Q: What does r²SCAN+rVV10 give for CuAu-ordered In0.5Al0.5As [P-4m2] (for T = 300 K)?
A: The phonon frequency below which 50% of the heat is carried is 50 cm^-1 and the phonon frequency below which 90% of the heat is carried is 107 cm^-1.

Task: estimate the DFT (r2SCAN) result for Ca3F7 [C2/m].
Answer: ω_max 466 cm^-1, ω_LO,max at Γ 466 cm^-1, DOS-weighted average phonon frequency ω_av 241 cm^-1, Debye characteristic temperature from the first moment of the phonon spectrum 463 K, largest phonon band gap 0 cm^-1 and energy of zero-point lattice vibrations 44.8 meV per atom

Q: What does DFT (r2SCAN) give for BaInGaF6 [P3m1]?
A: The frequency of the strongest IR mode is 477 cm^-1, the maximum IR mode intensity is 503 km/mol, the combined IR intensity of all vibrational modes is 2403 km/mol and the frequency of the highest polar LO mode is 524 cm^-1.

Q: What does DFT (r2SCAN) give for ZnGeAsP [I212121]?
A: The powder SHG coefficient is 110 pm/V, the max. d_SHG (all polarizations parallel) is 150 pm/V and the Miller coefficient is 0.087 pm/V.

Task: estimate the r²SCAN+rVV10 and r²SCAN result for half-Heusler ThRhSb.
Answer: largest thickness-shear coupling k² 0.8 %, largest effective transverse piezoelectric coefficient of a clamped film 0.38 C/m² and maximum harvesting FOM (e_31,f)²/(ε_0ε_r) 0.63 GPa

Task: estimate the r²SCAN + SOC result for negative charge carriers (e⁻) in LuPdAs [P-62m] (remark: The undoped crystal's own electrons and holes change the coefficient by 10 μV/K or more up to 10²⁰ per cm³ at 300 K, up to 10²¹ at 600 K and up to 10²¹ at 900 K, and the second set's often at heavier doping and lower temperature too. Those values hang on the overlap, and on giving electrons and holes the same relaxation time. r2SCAN can close a real gap. HSE06 gives these bands no gap).
Answer: thermopower at 300 K for a doping level of 1e+18 cm⁻³ -7 μV/K, thermopower at 300 K for a doping level of 1e+19 cm⁻³ -8 μV/K, thermopower at 300 K for a doping level of 1e+20 cm⁻³ -11 μV/K and thermopower at 300 K for a doping level of 1e+21 cm⁻³ -23 μV/K

Task: estimate the DFT (r2SCAN) result for CaAl2Se2S2 [Cccm] (at 300 K).
Answer: median heat-carrier speed in the most thermally conductive direction 2.1 km/s and median phonon lifetime (heat-carrying modes, κ_max direction) 3.8 ps

Task: estimate the DFT (r2SCAN) result for γ-MoC.
Answer: electrical resistivity at 300 K 8.4 micro-ohm cm
In experiments on MoC (hexagonal), the resistivity is 50 μΩ cm.

Q: What does HSE06 + SOC give for electrons in Ba4Zr3O10 [I4/mmm]?
A: The largest ratio of power factor to scattering time at 300 K with a thermopower of at least 100 μV/K in magnitude is 5.8 ×10¹⁰ W/(m K² s) and the largest ratio of power factor to scattering time at 600 K with a thermopower of at least 100 μV/K in magnitude is 14 ×10¹⁰ W/(m K² s).

Q: What does r²SCAN+U and HSE06 give for stillwellite (CeSiBO5) [P31]?
A: The frequency of the highest polar LO mode is 1146 cm^-1.

Task: estimate the r²SCAN+U result for MnCrSb2O8 [Cmmm] (remark: without LO-TO splitting).
Answer: top zone-centre optical mode 761 cm^-1

Task: estimate the r²SCAN + SOC result for free holes in ordered Bi2Se0.5S2.5 [C2/m] (remark: The undoped crystal's own electrons and holes change the coefficient by 10 μV/K or more up to 10¹⁸ per cm³ at 300 K, up to 10²⁰ at 600 K and up to 10²⁰ at 900 K, and the second set's often at heavier doping and lower temperature too. Those values, of which some even have their sign reversed, hang on the gap, and on giving electrons and holes the same relaxation time. r2SCAN usually makes a gap too narrow. HSE06 gives these bands a gap of 0.44 eV).
Answer: thermopower at 600 K for a doping level of 1e+18 cm⁻³ -200 μV/K, thermopower at 600 K for a doping level of 1e+19 cm⁻³ -104 μV/K, thermopower at 600 K for a doping level of 1e+20 cm⁻³ 286 μV/K and thermopower at 600 K for a doping level of 1e+21 cm⁻³ 160 μV/K

Q: What does DFT (r2SCAN) give for CuGa2AsS2 [I-4m2] (for T = 300 K)?
A: The lattice thermal conductivity along the a axis within a single 100 nm grain is 5.5 W/m-K, the intragranular κ_lat along the b axis (grain size 100 nm) is 5.5 W/m-K and the κ_L along c in a single 100 nm grain is 2.5 W/m-K.

Q: What does DFT (r2SCAN) give for Cs4K2CuSi2O8 [P42/mnm]?
A: The root mean square atomic displacement (Cs, ∥ c, 298 K) is 0.129 Å, the root mean square atomic displacement (Cs, ⊥ c, 298 K) is 0.145 Å, the root mean square atomic displacement (K, ∥ c, 298 K) is 0.134 Å, the root mean square atomic displacement (K, ⊥ c, 298 K) is 0.127 Å, the root mean square atomic displacement (Cu, ∥ c, 298 K) is 0.096 Å and the root mean square atomic displacement (Cu, ⊥ c, 298 K) is 0.116 Å.

Q: What does DFT (r2SCAN) give for KSb(PO4)2 [R-3] (for T = 300 K)?
A: The phonon thermal conductivity along the a axis is 2.8 W/m-K, the lattice thermal conductivity κ_l in the b direction is 2.8 W/m-K and the κ_ph ∥ c is 0.77 W/m-K.

Q: What does r²SCAN+rVV10 give for CsYZnSe3 [Cmcm] (for T = 300 K)?
A: The lattice thermal conductivity along the a axis within a single 100 nm grain is 2.1 W/m-K, the intragranular κ_lat along the b axis (grain size 100 nm) is 0.59 W/m-K and the κ_L along c in a single 100 nm grain is 1.3 W/m-K.